Computed values

We ran PBE+U on CoMnEu3C6 in P6_3/m, #176 and found that its magnetic moment per atom is 1.66 μB per atom.

We ran revTPSS on CoFe2Pd in P-6m2, #187 and found that its magnetic moment per atom is 1.91 μB per atom.